{"formula": "Si: silicon with 1 In and 2 Si added, in charge state +2, structure 4b2a61", "xc": "PBEsol", "energy from the start [eV]": -0.04}
{"formula": "Pt5Cs", "sg": "P6/mmm", "xc": "DFT (PBE)", "net moment [μB/atom]": 0.00}